Calculated properties

ωB97M-V/SMD//B3LYP-D4 with 12 explicit outer waters run on [Zr(C2H3O2)(OH)3(H2O)2] in aqueous solution, octahedral, singlet, ligand bound by 1 carboxyl O; ligand, in any protonation state: acetate finished: net IAO charge on the outer-sphere waters = -0.03 e
r2SCAN ΔSCF on r2SCAN+rVV10 geometries run on α-cristobalite SiO2(101) slab with single (Q3) silanols at a coverage of 4.9 nm⁻², Al atom (in CH5AlN; bonded to N and C, and to 2 O of the surface) of the adsorbed product of the step O-AlMe2* + NH3 → O-AlMe(NH2)* + CH4 (earlier: AlMe3 monomer binds at O-H and loses Me as CH4), coverage 0.61 per nm² (remark: its lab check passed, but had no case like this; its calibration, in a metal, may not carry over; the product may have lower forms) finished: Al 2p3/2 binding energy (referenced to the vacuum level of the adsorbate-free surface, calibrated to one measured line) = 79.49 eV
RPBE//r2SCAN+rVV10 run on hydroxylated α-Al2O3(0001) (15.3 nm⁻² bridging OH) with 2.9 nm⁻² adsorbed HCl, removal of one surface atom as H2O(g), 1.37 nm² cell (remark: not checked against measurements; an upper bound) finished: E_removal (easiest site found, any ligands from the surface) = 0.77 eV
ωB97M-V//ωB97X-D3(BJ) run on gas-phase dissociative ionization e⁻ + AlCl(NMe2) → AlCl⁺ + NMe2 + 2 e⁻ (remark: not checked against measurements) finished: 0 K thermochemical limit for the reaction = 10.98 eV
PBEsol on HSE06 geometries run on anatase titanium dioxide, N_O center, charge 0, spin 1/2, about C2v symmetry, nucleus: N with 3 Ti at 1.98 to 2.07 Å, part of the defect and with the most spin (remark: this charge is never the stable one) finished: ¹⁴N isotropic hyperfine coupling constant = 13.2 MHz, dipolar hyperfine coupling T of ¹⁴N (A∥ = A_iso + 2T) = 30.7 MHz, ¹⁴N quadrupole coupling constant e²qQ/h = 5.51 MHz, ∫(ρ↑ − ρ↓) dV over the atom's Voronoi cell = 0.719 electrons
rev-vdW-DF2//r2SCAN+rVV10 run on Si(100)-(2×1):NH2,H with one NH2 and one H per dimer and the NH2 groups aligned along one side of the row, reaction N-H* + Hf(NEtMe)4 → N-Hf(NEtMe)3* + HNEtMe (first ligand exchange), 1.18 nm² cell (remark: r2SCAN+rVV10 missed its lab check on barriers; crowded by its periodic images) finished: forward reaction barrier from the adsorbed state = 0.39 eV, transition state energy with respect to the isolated reactants = -0.47 eV, backward barrier from the adsorbed products = 0.50 eV
r2SCAN+rVV10//rev-vdW-DF2 run on elementary step CH3CH2CHC* + * → CH3CHCHC* + H* on Ru(10-11) (remark: the same calculation in rev-vdW-DF2 missed its lab check) finished: forward barrier E_a,fwd, referenced to the adsorbed reactant = 0.16 eV
HSE06 on r2SCAN+rVV10 geometries run on monoclinic (P21/c) HfO2 with Er on 12.5% of the cation sites and compensating vacancies on 3.12% of the O sites, stress-free, one quasi-random Hf28Er4O62 cell (remark: not checked against measurements; 4f levels left out) finished: calculated band gap (counting any defect levels) = 5.27 eV
r2SCAN run on interstitial hydrogen in amorphous indium gallium zinc oxide (In:Ga:Zn = 1:3:6), charge +1, as a hydroxyl whose O is bonded to Zn at 1.94 Å, Zn at 2.01 Å, Zn at 2.15 Å, with the next O 1.78 Å from H (remark: a learned potential made the glass; this method's wavenumbers just missed their lab check) finished: harmonic O-H stretching frequency = 3169 cm-1, d(O–H) = 0.994 Å, Q_B(H) = 0.62 e
HSE06 on r2SCAN+rVV10 geometries run on Nb-doped 2H-WS2 (P63/mmc) with 3.12% of W sites substituted (5.7×10²⁰ cm⁻³), bulk layered crystal, periodic array of neutral dopants, at the undoped r2SCAN+rVV10 lattice, no spin-orbit coupling (remark: this method missed its lab check) finished: hole conductivity effective mass = 0.701 m_0, unscreened plasma frequency = 1.06 eV
CCSD(T)//ωB97X-D3(BJ) run on SiCl2⁻ formation through loss of neutral H2O in DEA to gaseous SiCl2(OH2) (remark: not checked against measurements) finished: 0 K thermochemical limit for the reaction = -0.76 eV
r2SCAN-D4//ωB97X-D3(BJ) run on electron-induced loss of a singly charged fluorine cation from gas-phase MoFCl5 leaving neutral MoCl5 and 2 free electrons (remark: not checked against measurements) finished: 0 K thermochemical limit for the reaction = 20.78 eV
ωB97M-V//ωB97X-D3(BJ) run on gas-phase reaction Si(CH3)2(N(CH3)2)2 + Si(NH2)(OSiH3)3 → Si(CH3)2(N(CH3)2)(NHSi(OSiH3)3) + HN(CH3)2, second reactant: a molecular model of an amino group on oxide; surface modeled: silicon oxynitride (remark: not checked against measurements) finished: enthalpy of activation at 298 K (singlet pathway, from separated reactants) = 99.3 kJ/mol
transition-state theory on r2SCAN+rVV10 run on bare tungsten(110), HfCl4 adsorbed on a full inhibitor layer of ethanol (bound by EtOH → C2H5O* + ½ H2; 6.7 per nm²), less one molecule per cell,, 1.48 nm² cell, gas at 10 Pa (remark: not checked against measurements; it binds more strongly between the inhibitors; rates may be too high at low temperature; the reference layer relaxed to a lower form; with estimated vibrations) finished: log10 θ_mol,eq (fractional, non-reactive) at 250 °C = -9.7
scalar-relativistic LDA run on P–Hg pair (neutral atoms, isolated), lowest electronic state found, head-on collision, by centre-of-mass energy (remark: not checked against measurements) finished: distance of closest approach at 1000 eV = 0.592 Å, distance of closest approach at 3000 eV = 0.4147 Å
r2SCAN run on aluminum- and niobium-codoped HfO2, space group Pbcn (No. 60), cation-site fractions 12.5% Al and 12.5% Nb, stress-free, one quasi-random Hf24Al4Nb4O64 cell (remark: not checked against measurements) finished: smallest of the three pseudocubic lattice parameters = 4.836 Å, intermediate edge length of the pseudocubic cell = 5.135 Å, largest of the three pseudocubic cell lengths = 5.677 Å
harmonic transition-state theory on r2SCAN+rVV10//rev-vdW-DF2 run on CHCCCHCHC* dissociation to CCHCHCCC* + H* on the IrAl(110) surface exposing both Al and Ir (remark: the same calculation in rev-vdW-DF2 missed its lab check on barriers) finished: log10 of the forward rate constant in s⁻¹ at 200 °C = 4.7, log10 of the forward rate constant in s⁻¹ at 300 °C = 6.2, log10 of the forward rate constant in s⁻¹ at 400 °C = 7.3, log10 k_b (s⁻¹ per site, unit coverages) at 300 °C = 3.7
r2SCAN run on a-InGaZnO4 (low density, 5.24 g/cc), In atom (bonded to 5 O; 3.56 Å from the defect) at an O vacancy holding one H (charge -1; as H on metal; the missing O was bonded to 2 In and 1 Zn; nearest metals In at 1.6 Å, In at 1.8 Å, Zn at 2.2 Å, Zn at 2.6 Å and In at 3.4 Å) (remark: not checked against measurements; a learned potential made the glass; metals trap two of the electrons, and in HSE06 such forms are almost never as stable as charge +1; without the cell's charged background, about 0.2 eV higher per unit of positive charge; with the core hole its sign may differ) finished: In 1s XPS binding energy shift (initial-state approximation) referenced to the mean of all In sites in the defect-free film = 0.19 eV, initial-state chemical shift of the In 1s XPS binding energy from the same atom's defect-free value = -0.07 eV
ωB97M-V/SMD//B3LYP-D4 with 12 explicit outer waters plus a DLPNO-CCSD(T) correction found without them run on aqueous ligand exchange reaction [MoO4]²⁻ + C2H4O3 → [MoO3(C2H2O3)]²⁻ + H2O, ligand, in any protonation state: glycolate (remark: not checked against measurements, and ωB97M-V/SMD's mean absolute error on binding constants is 1.8 log units) finished: logarithm of the equilibrium constant (log_10 K) at 25 °C = 4.2
B2GP-PLYP-D3(BJ)//ωB97X-D3(BJ) run on gas-phase dissociation Hthd → (CH3)3CCCHC(O)C(CH3)3 + OH, parent molecule: 2,2,6,6-tetramethyl-3,5-heptanedione (enol) (remark: not checked against measurements) finished: bond dissociation energy at 0 K = 5.11 eV
ωB97X-D3(BJ) run on gaseous TeMe(NHMe)⁻, doublet, anion of: methyl(methylamido)tellurium (remark: the ion is at best metastable) finished: Hirshfeld atomic charge of Te = -0.38 e, sum of Hirshfeld atomic charges over the CH3 ligand = -0.19 e, Hirshfeld charge on the methylamido ligand = -0.43 e, Hirshfeld spin population on the Te atom = 0.47, sum of Hirshfeld atomic spin populations over the methyl ligand = 0.03, Hirshfeld spin population on the methylamido ligand = 0.50
RPBE on r2SCAN geometries run on bare Pt(111) slab, one impact of a neutral 4 eV Xe atom, incident at 45° from the normal, on a line that passes 1.31 Å from Pt at the top and 1.61 Å from Pt at the top, slab at 0 K, at the moment of the greatest force on the projectile (remark: not checked against measurements; one trajectory, not a mean) finished: potential energy with respect to the substrate at rest and the projectile at infinite separation = 2.29 eV
r2SCAN+rVV10 run on ZnO (wurtzite, [V_O] = 2.08% of O sites, uncompensated), stress-free, Zn48O47 cell, uniform polarization reversal through the layered hexagonal structure (remark: not checked against measurements) finished: energy barrier to polarisation reversal, ΔE_b = 110.8 meV per formula unit, ΔE between final and initial polarization states, E_final − E_initial, with dopants kept on their original sites = 0.0 meV per formula unit, switched charge density along c divided by two (P_s) = 86.1 μC cm⁻²
RPBE + Boltzmann transport with electron-phonon scattering run on hcp magnesium (P6_3/mmc) (remark: the same calculation in r2SCAN missed its lab check on Hall coefficients for a constant mean free path) finished: ordinary R_H (B ∥ a, B → 0, 295 K) = -0.712 ×10⁻¹⁰ m³/C, normal Hall coefficient at 295 K in a weak magnetic field parallel to c (negative for n-type conduction) = -1.13 ×10⁻¹⁰ m³/C, ordinary R_H at 295 K (low-field limit, directional average, negative if electron-like) = -0.850 ×10⁻¹⁰ m³/C, lattice-scattering-limited Hall mobility at 295 K based on averages over directions = 21 cm² V⁻¹ s⁻¹